Simulation summary

Li + Si system (two neutral atoms in free space), lowest electronic state found, relative to the separated-atom limit by scalar-relativistic Hartree-Fock (remark: not checked against measurements) => interaction energy ΔE_int at 0.6 Å 92.51 eV, interaction energy ΔE_int at 0.7 Å 56.52 eV, interaction energy ΔE_int at 0.8 Å 36.36 eV, interaction energy ΔE_int at 0.9 Å 24.67 eV, interaction energy ΔE_int at 1 Å 17.54 eV, interaction energy ΔE_int at 1.1 Å 12.90 eV
the gas-phase dissociation SH(NMe2) → S(NMe2) + H by r²SCAN-D4//ωB97X-D3(BJ) (remark: not checked against measurements) => D_0 2.77 eV
AlP in F-43m, shifted antiphase boundary on (110), after sliding sideways from the ideal structure by HSE06 on r²SCAN geometries (remark: not checked against measurements) => planar fault energy 675 mJ/m²
La3Cu4P4O2 in I4/mmm, #139, geometry optimized at the r²SCAN level by hybrid DFT (HSE06) => product of bulk resistivity and electron mean free path for current along a, with constant mean free path 25.9 ×10⁻¹⁶ Ω m², product of bulk resistivity and electron mean free path for current along c, with constant mean free path 158 ×10⁻¹⁶ Ω m², resistivity times electron mean free path (same λ for all states, from the directional mean of the conductivity) 36.0 ×10⁻¹⁶ Ω m²
hydroxylated monoclinic HfO2(001) surface (7.6 bridging OH/nm²) by HSE06 ΔSCF on r²SCAN+rVV10 geometries (remark: its lab check passed, but had no case like this) => O 1s binding energy (interior line, about 5 Å deep, referenced to the vacuum level, calibrated to one measured line) 535.31 eV
gaseous CF3CH2, name: 2,2,2-trifluoroethyl radical by ωB97M-V//ωB97X-D3(BJ) => C(2p) character of the hole left by vertical ionisation 88 %, F(2p) character of the hole left by vertical ionisation 8 %, RMS radius of the orbital vacated by vertical ionization 1.2 Å
bixbyite In2O3 in Ia-3, vacancy of In, on the In site with 6 O neighbours at a mean 2.19 Å, net spin 1 μB at charge 0 and 0 μB at charge -1 by DFT (r2SCAN) (remark: one charge is never the lowest (negative U); a lower electronic state was found; such barriers missed their lab check, and real ones can be far lower) => classical e⁻ capture barrier (CCD curve crossing, q_initial = 0) 0.17 eV, non-radiative electron-capture barrier by Marcus theory, starting from charge state 0 0.12 eV
the aqueous oxidation of the Ge-Si bond of Ge(GeH3)2(OH)-SiH3 (a cluster model of SiGe) by H2O2, 3 further explicit waters, etchant at 1 mol/L, multistep oxidation by LC-ωPBE-D3(BJ)/SMD//B3LYP-D4 (remark: this method missed its lab check; the change with temperature is unreliable; ωB97M-V's barriers for Ge and SiGe are far above those from measured etch rates) => log10 of the reaction rate per bond in 1/s from the Eyring equation at 80 °C with 1 M etchant -7.3
low-cristobalite SiO2(101) (single-silanol coverage: 4.9 nm⁻²), band of the bend of CH bonded to two C and Ru (mixed with the C-C stretch of CH bonded to two C and Ru; the 4th highest in wavenumber of 5 such; 2 modes per cell) at the reacting site after the step O-H* + Ru(EtCp)(dmpd) → O-Ru(EtCp)* + Hdmpd (dmpd = 2,4-dimethylpentadienyl), cell covering 1.6 square nanometres by DFT (PBEsol) (remark: such values missed their lab check in r2SCAN+rVV10; the product may have lower forms) => intensity-weighted average harmonic wavenumber 995 cm^-1
Ni2NbAl in Fm-3m by DFT (r2SCAN) (remark: not checked against measurements; the lattice has imaginary phonons at 295 K in one or more functionals) => Ni d-orbital share of the PDOS at EF 51 %
w-Al0.75Sc0.25N with 18.8% Zr and 6.25% compensating vacancies on the cation sublattice, fully relaxed, single Al24Sc12Zr9N48 SQS by DFT (PBEsol) (remark: the same calculation in r2SCAN+rVV10 missed its lab check) => εxx^∞ (x ⊥ c) 6.13, optical dielectric constant along the c-axis 6.68
electron-induced heterolysis V(NH2)3 → V(NH2)2⁺ + NH2⁻ in the gas phase by B2GP-PLYP-D3(BJ)//ωB97X-D3(BJ) (remark: not checked against measurements) => 0 K thermochemical threshold energy 9.65 eV
free-standing (100) film of 5 cation layers cut from body-centred tetragonal (P42/mnm) ZnO, 5.5 x 5.5 x 3.3 Å reference cell for hkl, uncovered surfaces by one-shot HSE06 on r²SCAN+rVV10 orbitals and geometries (remark: this method missed its lab check; the k-mesh can miss a band edge) => ionization energy from the bulk VBM averaged over both surfaces 7.16 eV
c-BAs, Ge_B, charge state +1 by DFT (r2SCAN) => Ge displacement from the ideal lattice site 0.00 Å
Si(001)-2x1 with a chemisorbed Cl layer, band of the Ge-Cl stretch of Cl bonded to Ge (one mode per cell) at the reacting site before the step H(g) + Cl* → HCl(g) (at a surface Ge atom next to Ge), cell covering 2.4 square nanometres by r²SCAN+rVV10 => ⟨d⟩ of the stretching bonds 2.162 Å, axial component of the bond's Cartesian interatomic force constant 12.9 eV/Å²
underdense amorphous InGaZnO4 of density 5.53 g/cm³, In atom (with a share of the trapped electrons; neighbours O at 2.15, 2.15, 2.15 and 2.47 Å; nearest metal In at 2.75 Å; 2.03 Å from the defect) at an O vacancy (charge 0; the missing O was bonded to 2 In and 1 Ga; nearest metals In at 1.5 Å, In at 2.0 Å, Ga at 2.9 Å, Ga at 3.2 Å and In at 3.2 Å) by LAK ΔSCF on r²SCAN geometries (remark: not checked against measurements; a learned potential made the glass) => In 3d binding energy relative to the average for indium in the defect-free film -0.22 eV
hydrolytic cleavage of the silicon–germanium bond of the SiGe model compound Si(GeH3)F2-GeH3 by H2O in an aqueous medium, associative reaction in pure water with 3 more waters included explicitly by LC-ωPBE-D3(BJ)/SMD//B3LYP-D4 (remark: this method missed its lab check; ωB97M-V's barriers for Ge and SiGe are far above those from measured etch rates) => Gibbs free energy of activation ΔG‡ at 25 °C for the greatest climb from the reactants or any previously reached minimum 77.5 kJ mol⁻¹, log10 k (Eyring, per bond, k in s⁻¹, 25 °C, pure water) -0.8
Al2Ti in Cmmm, #65, stoichiometric, a < b by PBEsol + transition-state theory with r²SCAN vibrations (remark: the same calculation in r2SCAN missed its lab check on diffusion in compounds; a lower path may exist) => Ea of the net-transport (non-tracer) diffusivity of Al along a at 300 °C 2.80 eV, log10 of the mass-transport (non-tracer) diffusion coefficient of Al along the a axis in cm²/s at 100 °C -39.3, log10 of the mass-transport (non-tracer) diffusion coefficient of Al along the a axis in cm²/s at 300 °C -26.1, log10 of the mass-transport (non-tracer) diffusion coefficient of Al along the a axis in cm²/s at 400 °C -22.4
amorphous SiO2 containing one OH for every six silicon atoms (simulated as Si36O75H6), one N2 molecule by transition-state theory on rev-vdW-DF2 on r²SCAN+rVV10 geometries (remark: not checked against measurements; the glass is a bond-switching model; uncertain by an order of magnitude or more; a real film may be far more permeable; in some cells the top is approximate, as no saddle converged, or the barrier is only a lower bound for its path) => log10 permeability in mol/(m s Pa) at 25 °C (dilute-gas limit, median of 5 cells) -28.9, log10 permeability in mol/(m s Pa) at 200 °C (dilute-gas limit, median of 5 cells) -23.6, log10 permeability in mol/(m s Pa) at 400 °C (dilute-gas limit, median of 5 cells) -20.9
single copper adatom on the (110) surface of molybdenum whose outermost layer is 25 at.% copper by RPBE (remark: not checked against measurements; the added element's arrangement is assumed) => minimum activation energy for surface diffusion by hopping 0.354 eV, energy barrier for the exchange mechanism with a surface atom 0.828 eV
zinc-blende BP, Be_B, defect charge -1, carrier-phonon scattering not included by r²SCAN + T-matrix and Boltzmann transport (remark: this method missed its lab check on dopants that give free carriers) => lattice heat conductivity for 1 × 10¹⁷ defects per cubic centimetre at 300 K 473 W/(m·K), κL at 300 K with 1 × 10¹⁸ defects/cm³ 470 W/(m·K), lattice heat conductivity for 1 × 10¹⁹ defects per cubic centimeter at 300 K 451 W/(m·K), phononic thermal conductivity at 300 K with 1 × 10²⁰ defects per cubic centimeter 346 W/(m·K), lattice part of the thermal conductivity at 300 K with 1 × 10²¹ defects per cm³ 165 W/(m·K)
surface step IrF* + H* → Ir* + HF* on an Ir(211) surface by rev-vdW-DF2 (remark: the saddle is only one stage's, and another may be higher; DFT didn't follow the whole path) => TS Ir···F distance (bond cleavage) 2.11 Å, forming F-H bond distance at the TS 1.25 Å, rigid-slab imaginary frequency at the first-order saddle point, given as a positive number 1010 cm^-1, q_Bader(ads) at the TS -0.04 e, ZPE difference between transition state and initial state -0.07 eV
the aqueous cleavage of the Si-O bond of Si(OSiH3)F2-OSiH3 (a cluster model of SiO2) by HF, 1 further explicit water, etchant at 1 mol/L, associative path by ωB97M-V/SMD//B3LYP-D4 (remark: this method missed its lab check) => electronic energy ΔE of the product complex referenced to the free reactants -21.7 kJ mol⁻¹
SiFI3 adsorbed on Si-terminated Mo3Si(110) by optB88-vdW//rev-vdW-DF2 (remark: the same calculation in rev-vdW-DF2 missed its lab check; some starts fell apart, so it may be short-lived) => surface binding energy of the adsorbate, Eb (negative if bound) -2.35 eV, energy of formation from HF(g), SiH4(g), HI(g) and H2(g) -5.63 eV
Rh2Si in Pnma, #62 by r²SCAN+rVV10//rev-vdW-DF2 (remark: not checked against measurements) => temperature-dependent free energy of formation evaluated at 200 °C in the harmonic approximation -0.760 eV atom⁻¹, temperature-dependent free energy of formation evaluated at 300 °C in the harmonic approximation -0.762 eV atom⁻¹, temperature-dependent free energy of formation evaluated at 400 °C in the harmonic approximation -0.764 eV atom⁻¹
initially bare Ru(0001), after adsorbing 4.0 Br per nm², 0.76 nm² cell by rev-vdW-DF2//r²SCAN+rVV10 (remark: r2SCAN+rVV10 missed its lab check on level shifts) => Φ 4.75 eV, work function change relative to the unmodified surface -0.48 eV
Zn + Ba system (two neutral atoms in free space), lowest-lying state found, unrestricted orbitals by scalar-relativistic r²SCAN => 2M_S at R = 2.8 Å 2, 2M_S at R = 3 Å 2, 2M_S at R = 3.25 Å 2
the gas-phase reaction B(NEtMe)3 → B(NEtMe)2 + NEtMe by a collision-limit estimate on CCSD(T)//PBE0-D3(BJ) (remark: not checked against measurements) => log10 of the upper-bound first-order rate constant (s⁻¹) in the high-pressure limit at 200 °C -28.6, log10 of the upper-bound first-order rate constant (s⁻¹) in the high-pressure limit at 300 °C -19.9, log10 of the upper-bound first-order rate constant (s⁻¹) in the high-pressure limit at 400 °C -13.8
amorphous indium zinc oxide with an atomic In:Zn ratio of 1:3, O atom (bonded to 1 In and 3 Zn; 3.56 Å from the defect) at an O vacancy (charge 0; the missing O was bonded to 1 In and 3 Zn; nearest metals Zn at 1.7 Å, Zn at 1.8 Å, In at 2.0 Å, Zn at 2.4 Å and In at 3.3 Å) by HSE06 on r²SCAN geometries (remark: such values missed their lab check; a learned potential made the glass; the sign means little, as η is near 1) => C_Q(¹⁷O) 3.15 MHz
amorphous In-Ga-Zn oxide (In:Ga:Zn = 1:1:2), H atom (neighbours Zn at 1.66 Å (which has 3 O), Zn at 1.67 Å (3 O); nearest O at 2.69 and 2.73 Å) at an O vacancy holding one H (charge +1; as H on metal; the missing O was bonded to 1 Ga and 2 Zn; nearest metals Zn at 1.7 Å, Zn at 1.8 Å, Ga at 2.6 Å, Zn at 3.1 Å and Ga at 3.2 Å) by HSE06 on r²SCAN geometries (remark: such values missed their lab check, which had only other elements; a learned potential made the glass) => ²H quadrupole coupling constant C_Q 0.064 MHz, quadrupolar asymmetry parameter ηQ 0.47
wurtzite AlN doped with 16.7% In on the cation sites, (0001) film, εxx = εyy = -1%, single SQS cell (Al40In8N48) by r²SCAN+rVV10 (remark: not checked against measurements) => √(C33^D/ρ) 9.78 km s⁻¹
free-standing θ-Al2O3(001) slab (C2/m) with 6 cation layers, Miller indices referred to a 11.8 × 2.9 × 5.6 Å cell, 2×1 surface cell, 2 H2O adsorbed per 34 Å² cell on each surface by one-shot HSE06 on r²SCAN+rVV10 orbitals and geometries (remark: not checked against measurements; sensitive to the arrangement of H) => ionisation energy change ΔIE from the bare film (bulk band-edge reference, two-face average) -1.21 eV